Cs2CdTiS4 (space group Fddd) / r²SCAN + spin-orbit coupling / valence-band spin splitting Δv: 0.00 meV / spin-splitting parameter α of the valence band: 0.00 eV Å / conduction band spin-splitting energy: 0.00 meV / conduction-band spin-splitting coefficient α: 0.00 eV Å